{"formula": "reaction intermediate for Al–N bond cleavage by F⁻ in AlF₂(H₂O)-NHAl(OH)₂(H₂O) (AlN cluster model) in aqueous solution", "case": "3 further explicit waters, etchant at 1 mol/L, a path on which the metal first binds the new group; at this point: with the bond whole and a new group other than water on the metal", "xc": "ωB97M-V/SMD//B3LYP-D4", "Wiberg bond index of the Al–N bond to the leaving group": 0.38, "partial charge on the central Al from IAO population analysis [e]": 1.49, "IAO charge on the leaving N [e]": -1.05}
{"formula": "aqueous AlCl2(H2O)-NH2", "case": "before any attack on the bond shown by the dash", "xc": "ωB97M-V/SMD//B3LYP-D4", "Wiberg bond index of the Al–N bond to the leaving group": 0.41, "partial charge on the central Al from IAO population analysis [e]": 1.27, "IAO charge on the leaving N [e]": -0.83, "HOMO level [eV]": -10.647, "energy of the lowest unoccupied molecular orbital (which may be diffuse) [eV]": 0.465}